Al2AgCo in P4/mmm
functional: DFT-PBEsol
total magnetic moment per atom: 0.12 μB per atom

orthorhombic RuZrP, point defect O_{P}, doped with 12.5% oxygen
functional: DFT-PBEsol
average DOS within approximately ±0.4 eV of the Fermi level: 0.583 states/eV per atom

In4GaP3As2 in Cm
functional: DFT (LDA)
calculated gap between the highest occupied and lowest unoccupied levels: 0.070 eV

Bi2SnTe4, point defect I_{Te} (6-fold site) in a sheet, doped with 6.25% iodine
functional: DFT-PBE
remark: doubtful
workfunction: 4.12 eV

Zr2HfS6 in P-3m1
functional: DFT-r2SCAN
formation energy: -1.50 eV atom⁻¹

ordered WSe1.5Te0.5 in P2_1/m
functional: DFT (LDA)
hole effective mass (harmonic mean over directions): 0.843 m_0

GaScO3 in C2/m, (0 0 1) surface, 17.6-Å-thick slab
functional: DFT (LDA)
calculated electronic band gap: 2.34 eV

NiSi, thin (001)-oriented layer, thickness ≈ 8 Å, Pd substituted for the outermost Ni
functional: PW91
average DOS within approximately ±0.2 eV of the Fermi level: 0.414 states/eV per atom

Fe2Ni2AuCu in Pm, neutral Cu-on-Ni antisite (next to 2 Au, 1 Cu, 3 Fe and 6 Ni), 36-atom cell, from the pure elements
functional: DFT-PBE
defect formation enthalpy ΔH_f: 0.19 eV

CdH2 in Fm-3m, (1 1 1) surface, 8.8-Å-thick slab
functional: DFT-PBEsol
remark: doubtful: it includes the strain energy of another functional's geometry
γ_surf: 0.16 J/m2

ordered InP0.5Sb0.5 in P-4m2, point defect Si_{Sb}, 1/8 substitution
functional: DFT (LDA)
remark: doubtful: it includes the strain energy of another functional's geometry
substitutional energy: 0.95 eV

ordered In1.5Ga0.5O3 in R3, point defect Zn_{In} (site 3 of 3), 1/12 substitution
functional: DFT-PBE
M_tot per cell: 0.999 μ_B
max. atomic spin moment m_s: 0.100 μ_B

NiCoGeSi in P2_1, (1 0 0) surface, 9.1-Å-thick slab
functional: DFT-PBE
workfunction: 4.53 eV

Al2GaAsSb2 in Imm2, (0 1 0) surface, 6.4-Å-thick slab
functional: DFT-r2SCAN
calculated electronic band gap: 0.38 eV

TiS2 in P-3m1, neutral S interstitial, 27-atom cell, S-rich
functional: PBE+D3(BJ)
defect formation enthalpy ΔH_f: 2.24 eV

Na8SeS3 in Pm-3m
functional: WC
hole effective mass (harmonic mean over directions): 0.890 m_0

Mg2SiGeAs4 in I-4
functional: SevenNet-0 (machine-learned potential)
bulk modulus K: 53 GPa

beta-Sn3N4 in P6_3/m, (0001) surface, 6.9-Å-thick slab
functional: DFT-HSE06
calculated electronic band gap: 1.20 eV
measured: bulk Sn3N4 (γ, spinel, Fd-3m): band gap 1.55 eV

Ga3CaSi in I4mm, (1 0 0) surface, 6.8-Å-thick slab
functional: PBE+D3
average DOS within approximately ±0.2 eV of the Fermi level: 0.350 states/eV per atom

GaAl7As4Sb4 in Cm
functional: optB88-vdW
remark: doubtful: it includes the strain energy of another functional's geometry
formation energy: -0.38 eV atom⁻¹

ordered HfS1.5Se0.5 in P3m1, point defect Sb_{S} (site 1 of 3), 1/12 substitution
functional: DFT (LDA)
remark: doubtful
M_tot per cell: 0.445 μ_B
max. atomic spin moment m_s: 0.094 μ_B

NbSSe in P6_3mc, two-dimensional structure, 2-layer-thick film
functional: DFT (LDA)
N(E_F): 0.971 states/eV per atom

CoFeSi4 in R-3m
functional: DFT-PBE
formation energy: -0.36 eV atom⁻¹

ZrSnGe2Si2N8 in Pm, point defect Al_{Ge} (site 1 of 2), 1/6 substitution
functional: DFT-PBE
substitutional energy: -1.31 eV

Cu4NaS3O in P3m1
functional: WC
remark: doubtful: it includes the strain energy of another functional's geometry
formation energy: -0.39 eV atom⁻¹

Ba2Ge in Pnma, point defect Sr_{Ba} (4-fold site), doped with 12.5% strontium
functional: DFT-PBEsol
calculated gap between the highest occupied and lowest unoccupied levels: 0.000 eV

PbSiC2 in P3m1, (11-20) surface, 6.8-Å-thick slab
functional: HSE06@PBE
calculated smallest direct gap: 0.831 eV

InF3 in R-3c, (11-20) surface, 10.8-Å-thick slab
functional: DFT (LDA)
electron affinity: 7.13 eV

ordered In0.5Ga1.5O3 in R3, point defect V_{In}⁰, calculated in a cell of 40 atoms
functional: DFT-PBEsol
calculated width of the largest electronic gap close to E_F: 1.603 eV
calculated gap between the highest occupied and lowest unoccupied levels: 0.000 eV
measured: In0.5Ga1.5O3 (alloy): band gap 4.55 eV (film)

BAs, point defect O_{As} in a sheet, 1/16 substitution
functional: DFT-PBEsol
max. atomic spin moment m_s: 0.046 μ_B

Mg2Zn2SeTe3 in Pm
functional: DFT-PBEsol
calculated electronic band gap: 0.75 eV

V6WN7 in R-3, point defect N_{i}⁰, calculated in a cell of 28 atoms
functional: vdW-DF-cx
average DOS within approximately ±0.4 eV of the Fermi level: 0.505 states/eV per atom